Calculated properties

1. ferroelectric lithium metaniobate [R3c], (11-20) facet, 10.3 Å thick film: MACE-MPA-0 (machine-learned potential) surface energy 0.94 J m-2
2. orthorhombic CdO4SnZn [Pmc21]: MACE-MPA-0 (machine-learned potential) ω_max(Γ) of the simulation cell 619.3 1/cm
3. monoclinic Ge9SiSn2 [Cm]: PET-OMAD-S (machine-learned potential) bulk elastic modulus 59 GPa
4. ZrTa2Ga9 [C2/m], (100) surface, 20.7 Å film: DFT-LDA computed band gap Eg 0.00 eV